compound & space group & case & method & remark & result \\
\hline
a shorted capacitor of wurtzite GaN (0001) between Ti(0001) electrodes & - & 8 cation planes thick, hcp Ti strained to fit the film, single domain, planes counted from the interface that the polarization points away from & r2SCAN+rVV10 & not checked against measurements; an electrode reconstructed; an interface reacted & mean QTAIM charge of the cations in cation plane 7 1.40 e; mean QTAIM charge of the cations in cation plane 8 -0.19 e \\
non-crystalline SiO2 carrying 4.1 OH per nm² of surface & - & S atom (in a molecule with no bond to the surface; bonded to H and C; accepting an H bond from O, donating an H bond to O) of intact adsorbed PhSH, at a coverage of 0.69/nm² & r2SCAN on r2SCAN+rVV10 geometries & one small patch, and a learned potential made the glass; the surface is metastable, as it has a lower form & ground-state partial charge on S from Bader analysis 0.01 e; Bader charge of S with the core hole (hole charge included) -0.05 e; extra electrons in the adsorbate's Bader volumes with the core hole relative to the ground state (overestimate of charge transfer) 0.11 \\
clean molybdenum (110) surface & - & reaction [C5H14NSi]* + Mo(NMe2)4 → NMe2* + [C5H14NSi]Mo(NMe2)3* (Mo(NMe2)4 = tetrakis(dimethylamido)molybdenum) at a full inhibitor layer of (dimethylamino)trimethylsilane (bound by SiMe3(NMe2) → SiC5H14N* + ½ H2; 2.0 per nm²), 1.54 nm² supercell & rev-vdW-DF2//r2SCAN+rVV10 & not checked against measurements; an unconfirmed saddle & apparent activation energy relative to the separated reactants 1.48 eV; energy barrier with respect to the adsorbed state 2.01 eV \\
the gas-phase reaction SiMe(NMe2)3 + NH3 → Si(NH2)(NMe2)3 + CH4 & - & - & transition-state theory on CCSD(T)//PBE0-D3(BJ) & not checked against measurements; the barrier from the reactants' complex may be much higher & log10 of the rate per molecule in s⁻¹ at a co-reactant partial pressure of 100 Pa and 200 °C -24.1; log10 of the rate per molecule in s⁻¹ at a co-reactant partial pressure of 100 Pa and 300 °C -19.6; log10 of the rate per molecule in s⁻¹ at a co-reactant partial pressure of 100 Pa and 400 °C -16.3 \\
single Ru adatom on the Ru/Cu(100) surface alloy with 25% Ru in the top layer & - & - & PBEsol & the added element's arrangement is assumed & adatom–surface-atom exchange energy -0.910 eV \\
gas-phase dissociative electron attachment e⁻ + SnMe(NH2)3 → Sn(NH2)3⁻ + CH3 & - & - & r2SCAN-D4//ωB97X-D3(BJ) & not checked against measurements & thermochemical threshold at 0 K 0.57 eV \\
NH2 adsorbed on the clean W(110) surface & - & molecular adsorption, coverage 0.88 nm⁻² & vdW-DF2 & the same calculation in r2SCAN+rVV10 missed its lab check; at best metastable, as a reacted form is lower in r2SCAN+rVV10 & adsorption energy, negative when adsorption is favourable -3.40 eV \\
monoclinic HfO2 & P21/c & Mn on Hf's site, charge +2, spin 5/2, about C1 symmetry, nucleus: O with 1 Mn at 2.05 Å and 2 Hf at 2.29 to 2.39 Å, 2.05 Å from the atom with the most spin & r2SCAN on HSE06 geometries & - & nuclear quadrupole coupling constant of ¹⁷O -10.1 MHz; N↑ − N↓ in the atom's Voronoi cell 0.767 electrons \\
CHCHC* → CHC* + CH* on N/Ti-terminated TiN(100) & - & - & harmonic transition-state theory on RPBE//rev-vdW-DF2 & - & log10 of the forward rate coefficient in s⁻¹ at 200 °C -6.5; log10 of the forward rate coefficient in s⁻¹ at 300 °C -3.1; log10 of the forward rate coefficient in s⁻¹ at 400 °C -0.8; log10 of the backward rate constant in site⁻¹ s⁻¹ at 300 °C and unit coverages 3.9 \\
amorphous InGaZnO4 with a low mass density of 4.75 g cm⁻³ & - & Ga atom (bonded to 4 O; 3.99 Å from the defect) at an O vacancy holding two H (charge +2; as one H on metal and a hydroxyl; the missing O was bonded to 1 Ga and 2 Zn; nearest metals Ga at 1.8 Å, Zn at 2.5 Å, Zn at 2.8 Å, In at 3.1 Å and Ga at 3.7 Å) & HSE06 on r2SCAN geometries & such values missed their lab check; a learned potential made the glass & gallium-71 quadrupolar coupling C_Q 13.0 MHz \\
Cl substituting for Sc at the Σ5 (210)[001] symmetric tilt grain boundary in L12 Al3Sc & - & 0.89 solute atoms per nm² & LAK + Landauer transport & the same calculation in r2SCAN missed its lab check on pure metals' clean boundaries & added area-specific resistance vs. the undoped boundary 0.71 fΩ m²; ASR (area-specific resistance) 2.28 fΩ m²; 1 − T̄ (T̄ = mean electron transmission probability) 56.7 %; Landauer conductance per unit area 0.2485 ×10¹⁵ S/m² \\
orthorhombic titanium disilicide (TiSi2) & Fddd & substitutional Mg on the Ti site at a stacking fault on the (001) plane, displacement vector 1/4[110], lattice parameters b < a < c & RPBE on r2SCAN geometries & not checked against measurements & segregation energy at the site closest to the fault plane (negative = bound) -0.152 eV \\